Computed values

r²SCAN predicts that a (110) slab of Al₈Ti in I4/mmm, no. 139 (12.2 Å thick) has a D(E) averaged from about 0.2 eV below to about 0.2 eV above EF of 0.508 states/eV per atom.
HSE06 predicts that Pt₅ScZn₄ in P4/mmm, no. 123 has a D(E) averaged from about 0.2 eV below to about 0.2 eV above EF of 0.243 states/eV per atom.
HSE06 predicts that the (001) surface of SrAu3Sn3 in Pmmn (9.5 Å film) (remark: doubtful) has a D(E) averaged from about 0.2 eV below to about 0.2 eV above EF of 0.271 states/eV per atom.
GGA-PBEsol gives the (11-20) surface of NiCu3 in R-3m (3.7 Å film) (remark: doubtful) a D(E) averaged from about 0.2 eV below to about 0.2 eV above EF of 0.605 states/eV per atom and a degree of spin polarisation around EF of -53.03 %.
SG4 gives NiV2Se6 in C2/m a D(E) averaged from about 0.2 eV below to about 0.2 eV above EF of 0.322 states/eV per atom.
GGA-PBEsol predicts that a (101̄0) slab of Al₃PtTa₂ in P6₃/mmc, no. 194 (8.9 Å thick) has a D(E) averaged from about 0.2 eV below to about 0.2 eV above EF of 0.673 states/eV per atom.
HSE06 predicts that a (101̄0) slab of AlCNbZr in P3̄m1, no. 164 (8.3 Å thick) has a D(E) averaged from about 0.2 eV below to about 0.2 eV above EF of 0.378 states/eV per atom.
vdW-DF2 predicts that the (110) surface of Sc3BC3 in P4/mmm (11.7 Å film) has a D(E) averaged from about 0.2 eV below to about 0.2 eV above EF of 0.230 states/eV per atom.